Within r²SCAN+rVV10, non-polar orthorhombic (Pbcn) HfO2 with Ca on 3.12% of the cation sites and compensating vacancies on 1.56% of the O sites (clamped to the polar phase's (001) plane at -2% biaxial strain, in its own lowest orientation, one quasi-random Hf31CaO63 cell) is found to have a mean Bader charge on Ca atoms of 1.59 e, a mean Bader charge on Hf atoms of 2.73 e and a mean Bader charge on O atoms of -1.37 e.

Within one-shot HSE06 on r²SCAN+rVV10 orbitals and geometries, a freestanding (101)-oriented tetragonal HfO2 (P42/nmc) thin film with a thickness of 5 cation layers (each surface loses 1 O per 45 Å² cell and gains 2 F per O lost, hkl referred to a 3.6 × 3.6 × 5.2 Å cell) (remark: not checked against measurements) is found to have a parent bulk phase energy with the monoclinic (P21/c) bulk set to zero of 155.5 meV per cation.

Within RPBE, Ru5 cluster on Pt(111) (lowest-lying isomer found, unreacted with the support) (remark: the same calculation in r2SCAN+rVV10 missed its lab check) is found to have a per-atom dissociation energy of the supported cluster into isolated adatoms of 0.62 eV, a dissociation energy for loss of one atom as an isolated adatom of 0.79 eV, an E_form per atom (vs. bulk metal) of 1.29 eV, an energy released per atom on forming the adsorbed cluster from free gas-phase atoms (positive if exothermic) of 4.69 eV and a dissociation energy into adsorbed 3-atom and 2-atom clusters of 1.32 eV.

gaseous WO2(OMe) (name: methoxodioxotungsten) was studied in ωB97M-V//ωB97X-D3(BJ), where its tungsten 5d content of the orbital containing the added electron in the relaxed negative ion equals 58 %, its tungsten 6s content of the orbital containing the added electron in the relaxed negative ion equals 38 % and its RMS radius of the excess-electron orbital in the relaxed anion equals 1.6 Å.

Within optB88-vdW//rev-vdW-DF2, HCOO adsorbed on the Rh(111) surface precovered with 9.9 × 10^14 CO/cm² (1.01 nm² of surface per periodic cell) (remark: the same calculation in rev-vdW-DF2 missed its lab check on clean surfaces) is found to have a formation energy referenced to gas-phase H2O, CH4 and H2 of 1.51 eV and an adsorption energy difference from the bare surface (positive if weaker) of 0.53 eV.

Within rev-vdW-DF2, the reaction CHCHC* → CCHC* + H* on Ru(0001) (remark: this method missed its lab check) is found to have an intrinsic activation energy of the surface step, from the adsorbed reactant of 0.65 eV.

Pca2₁ HfO2 with 6.25% La on cation sites, compensated by vacancies on 1.56% of O sites (biaxially strained (+1%) (001) film, one Hf30La2O63 special quasi-random supercell, monodomain state, direction 1 the long axis and direction 3 the polar axis, with P measured from fluorite) was studied in DFT (LDA) (remark: not checked against measurements), where its elastic constant C11 equals 350 GPa, its elastic constant C22 equals 372 GPa, its elastic constant C33 equals 359 GPa, its elastic constant C23 equals 125 GPa, its elastic constant C13 equals 113 GPa and its elastic constant C12 equals 132 GPa.

P on O's site in InGaZnO4 (P2/m) (with its cations ordered, in its lowest form at each charge) was studied in DD-r²SCAN (remark: not checked against measurements), where its minimum eigenvalue of the elastic dipole tensor P(q = -1), electron chemical potential at the VBM (positive for a defect that expands the host) equals 18.9 eV, its intermediate principal value of the elastic dipole tensor (positive = expansive) for charge state -1, Fermi level at the VBM equals 20.2 eV and its maximum eigenvalue of the elastic dipole tensor P_ij for q = -1 and E_F = E_VBM (positive = expansive) equals 20.7 eV.

Within PBE0-D3(BJ)//ωB97X-D3(BJ), the SiF3⁺ + Br + 2e⁻ channel in electron ionization of gaseous SiF3Br (remark: not checked against measurements) is found to have a 0 K thermochemical limit for the reaction of 13.40 eV.

Within LAK on r²SCAN geometries, an O atom (bonded to 2 In and 2 Zn; 2.95 Å from the defect) at interstitial H (charge -1; as a hydroxyl; nearest metals Ga at 2.2 Å, Zn at 2.2 Å, Ga at 2.5 Å, Zn at 2.6 Å and In at 3.1 Å) in amorphous 4:2:3 indium-gallium-zinc oxide (remark: such values missed their lab check; a learned potential made the glass; metals trap two of the electrons, and in HSE06 such forms are almost never as stable as charge +1; includes a lasting rearrangement of the glass) is found to have a ¹⁷O quadrupole coupling constant (C_Q) of -2.36 MHz.

a neutral C atom interacting with a neutral Ca atom in vacuum (lowest state found, E(AB) − E(A) − E(B)) was studied in scalar-relativistic PBE0 (remark: not checked against measurements), where its interaction energy at a separation of 0.8 Å equals 66.30 eV, its interaction energy at a separation of 0.9 Å equals 37.88 eV, its interaction energy at a separation of 1 Å equals 21.94 eV, its interaction energy at a separation of 1.1 Å equals 13.02 eV, its interaction energy at a separation of 1.2 Å equals 7.890 eV and its interaction energy at a separation of 1.3 Å equals 4.772 eV.

An O atom (bonded to 2 In and 1 Ga; 1.69 Å from the defect) at interstitial H (charge -1; as a hydroxyl; nearest metals Zn at 2.5 Å, Zn at 2.6 Å, In at 2.6 Å, In at 2.8 Å and Ga at 2.8 Å) in amorphous 2:1:1 indium-gallium-zinc oxide was studied in HSE06 on r²SCAN geometries (remark: such values missed their lab check; a learned potential made the glass; metals trap two of the electrons, and in HSE06 such forms are almost never as stable as charge +1; includes a lasting rearrangement of the glass), where its ¹⁷O quadrupole coupling constant (C_Q) equals 2.80 MHz.

Cu at the Ga position in β-Ga2O3 (on Ga bonded to 6 O at 2.00 Å on average, magnetization 2 μB per cell at charge 0 and 1 μB per cell at charge -1) was studied in hybrid DFT (HSE06) (remark: such values missed their lab check), where its PL band width W(0 K) for electron capture by the 0 state equals 0.56 eV.

Si-O bond breaking by F⁻ in the water-solvated Si(CH3)2(OH)-OSi(OH)3 cluster model of a low-dielectric-constant organosilicate (direct mechanism with no adduct intermediate, 3 additional explicit waters, etchant concentration 1 mol/L) was studied in PBE0-D3(BJ)/SMD//B3LYP-D4 (remark: this method missed its lab check; a lower path may exist), where its Gibbs free energy barrier at 25 °C (largest rise from the reactants or any preceding minimum) equals 113.2 kJ mol⁻¹ and its log10 k (Eyring, per bond, k in s⁻¹, 25 °C, 1 M etchant) equals -7.0.

Within DFT (r2SCAN), Zn at the Si position in orthorhombic TiSi2 (#70) (a < b < c axis setting) is found to have a relaxation volume in a 192-site supercell of 3.9 Å^3, a d_min(defect–Si) of 2.53 Å and a Bader charge of the Zn defect atom of -0.19 e.

Within PBEsol on HSE06+D3(BJ) geometries, an O dangling bond (backed by two Hf) (charge +1; 1.8 Å into the amorphous HfO2 from the interface; nearest its centre are O at 0.0 Å, O at 1.5 Å and Hf at 2.2 Å) in a stack of amorphous HfO2 film on a monolayer of MoS2 (remark: atoms' shifts narrowly missed their lab check; one small model of the interface) is found to have a defect-induced initial-state O 1s core-level shift for one atom 3.2 Å from the defect center of 0.16 eV, a defect-induced initial-state Hf 4f core-level shift for one atom 3.3 Å from the defect center of 0.20 eV, a defect-induced ΔE_B(O 1s) (initial state, averaged over 2 atoms 3.4 Å from the defect center, lower of 2 distinct values there) of 0.17 eV, an initial-state contribution to the defect-induced O 1s binding-energy shift ΔE_B of an individual atom 3.4 Å from the defect center (algebraically higher of 2 distinct shifts at that distance) of 0.34 eV, a defect-induced initial-state S 2p core-level shift for one atom 3.6 Å from the defect center of 0.07 eV and a defect-induced initial-state O 1s core-level shift for one atom 3.6 Å from the defect center of 0.30 eV.

an isolated slab with 6 metal-atom layers built from bulk P21/c Hf0.5Zr0.5O2 in the (010) orientation (alternating planes of hafnium and zirconium, uptake of 1 H2O per 27 Å² cell on each face) was studied in LDA on r²SCAN+rVV10 geometries (remark: not checked against measurements; sensitive to the arrangement of H), where its absolute electrostatic potential energy difference between the vacuum regions on either side of the slab equals 0.22 eV.

Within PBE0-D3(BJ)/SMD//B3LYP-D4, water-mediated B–F bond cleavage in aqueous [B(OH)2F–F]⁻ (3 further explicit waters, in pure water, dissociative path) (remark: this method missed its lab check) is found to have a Gibbs free energy barrier at 25 °C (largest rise from the reactants or any preceding minimum) of 55.1 kJ mol⁻¹ and a log10(k_Eyring/s⁻¹) per bond at 25 °C in pure water of 3.1.

Within ωB97M-V//ωB97X-D3(BJ), the gas-phase dissociation InMe(OH2)⁻ (in loosely held pieces) → In(OH2) + CH3⁻ (remark: not checked against measurements) is found to have an energy of dissociation at 0 K of 2.48 eV.

ClF3 on (2×1) Si0.5Ge0.5(100) with the dimer dangling bonds saturated by hydrogen, one H per dimer atom (molecular adsorption, coverage 0.82 nm⁻²) was studied in rev-vdW-DF2//r²SCAN+rVV10 (remark: not checked against measurements; one random arrangement of the alloy; at best metastable, as a reacted form is lower in r2SCAN+rVV10), where its E_slab+ads − E_slab − E_ads,free equals -0.66 eV.

Within LDA on r²SCAN+rVV10 geometries, a free-standing (110) film of 14 cation layers cut from zinc blende (F-43m) ZnO (Miller indices referred to a 4.5 × 4.5 × 4.5 Å cell, clean surface) (remark: not checked against measurements) is found to have a surface energy (mean of both faces) of 1.20 J/m^2, a relative energy (bulk P63mc wurtzite taken as zero) of 169.2 meV per cation, an energy of the crystal that it was cut from relative to the bulk wurtzite (P63mc) phase of 13.2 meV per cation and an absolute electrostatic potential energy difference between the vacuum regions on either side of the slab of 0.00 eV.

Within HSE06 ΔSCF, a Si atom (bonded to 4 Si at 2.33 to 2.35 Å; 3.1 Å from the defect's centre; 6.5 Å into the Si from the interface) at interstitial H (charge +1; 7.3 Å into the Si from the interface) in a stack of (001)Si/SiO2 structure (model no. 2) (remark: atoms' shifts narrowly missed their lab check; one small model of the interface; the frozen core made Si's shifts 12% too large in test molecules) is found to have a Si 2p core-level shift (CLS) referenced to the same atom in the defect-free cell of 0.45 eV.

Diffusion of interstitial F in cubic TiN (#225) was studied in RPBE + harmonic transition-state theory on rescaled r²SCAN geometries and vibrations (remark: not checked against measurements; most of the impurity would be trapped at vacancies, so a measured diffusivity would be lower), where its log₁₀ D (D in m²/s) at 100 °C equals -18.8, its log₁₀ D (D in m²/s) at 400 °C equals -13.0, its log₁₀ D (D in m²/s) at 800 °C equals -10.4, its Arrhenius activation energy E_a of diffusion at 400 °C equals 0.95 eV and its log10 D_0 (D_0 in m²/s, T = 400 °C) equals -5.9.

Within dielectric-dependent range-separated hybrid r²SCAN, Bi_S defect in a free-standing 2H-WS2 monolayer is found to have a maximum stable charge state of 1 e and a lowest accessible stable charge state q of -1 e.